Calculated properties

r2SCAN meta-GGA run on Mg2PtSn (Cmc2_1, orthorhombic) finished: calculated VBM–CBM gap = 0.00 eV
SCAN run on ordered Mg0.5Zn1.5PbTe3 (Pmm2, orthorhombic) (remark: doubtful: it includes the strain energy of another functional's geometry) finished: ΔEf = -0.40 eV per atom
r2SCAN+SOC run on Ca2IrNi3P4 (P-4m2, tetragonal), under 8 GPa pressure finished: DOS near EF (about ±0.2 eV) = 0.478 states/eV per atom
r2SCAN meta-GGA run on ScPd4ZnGa2 (P4/mmm, tetragonal), ordered, space group P4/mmm, 100% unlike pairs finished: volume = 15.1 Å³ per atom
TASK run on RaAgSCl (P4/nmm, tetragonal) finished: calculated VBM–CBM gap = 2.60 eV
optPBE-vdW run on Cu2NiAl3 (P4/mmm) finished: DOS near EF (about ±0.2 eV) = 0.226 states/eV per atom, G_VRH = 34.99 GPa, Young's modulus (Voigt–Reuss–Hill average) = 95.84 GPa, c11 = 146.3 GPa, c12 = 95.62 GPa, c13 = 126.1 GPa
r2SCAN meta-GGA run on CrAu5 (C2/m, monoclinic) finished: volume = 17.2 Å³ per atom
HSE06 hybrid DFT run on MgTaNi2 (P4/mmm) (remark: without LO-TO splitting) finished: highest-frequency Γ mode without LO–TO splitting = 266 1/cm
GGA-PBEsol run on Pd6Au5Cd (P2/m, monoclinic) finished: calculated VBM–CBM gap = 0.00 eV
HSE06 hybrid DFT run on NaHS (Pmc2_1, orthorhombic) finished: calculated VBM–CBM gap = 4.29 eV
r2SCAN meta-GGA run on K3TeO3F3 (R3, rhombohedral) finished: ΔEf = -2.19 eV per atom
LAK run on cubic Laves phase TiCo2 finished: DOS near EF (about ±0.2 eV) = 1.341 states/eV per atom
DFT-LDA run on ordered Ga0.5Al0.5Te0.375Se0.125S0.5 (P3m1, trigonal) finished: calculated smallest direct gap = 1.015 eV
r2SCAN meta-GGA run on chalcopyrite AgTlTe2 finished: bulk modulus B = 38 GPa
r2SCAN meta-GGA run on Ta5Ga3 (I4/mcm, tetragonal), (110) in-plane biaxial strain of +0.8% finished: volume = 16.8 Å³ per atom
GGA-PBEsol run on InCuTiCl6 (P312), -1.5% biaxial strain in the (0001) plane finished: ΔE vs. the undeformed cell = 1.383 meV per atom, direction-averaged in-plane stress σip (positive for tension) = -0.555 GPa